First-principles data

Formula  System  Theory  Remark  Result
amorphous HfO2 after 7.5 per nm² O-to-2 Cl replacements on the bare surface  recoil ejection of HfCl4 from the surface, HfCl4 with its shared ligands kicked outward normal to the surface, its Hf bonded to 2 surface Cl atoms and its Cl atoms making 1 bonds to surface Hf, Hf 1.39 Å under the uppermost atom, 1.19 nm², 0 K  r²SCAN  not checked against measurements; a learned potential made the glass  single-point removal energy of neutral HfCl4 with no geometry optimization 3.85 eV
β-silicon nitride  Ge_{Si}-P_{Si} complex, N↑ − N↓ equivalent to 1 μB at q = -2 and 0 μB at q = -3  DD-r2SCAN + one-dimensional multiphonon theory with HSE06 coupling  it has rearranged away from the named sites; one charge is never the lowest (negative U); the pair isn't bound at some charges; the repulsion is overstated; such values missed their lab check badly, and real capture can be far faster  direct nonradiative multiphonon electron capture cross section at room temperature, initial charge state -2 7.2e-21 cm²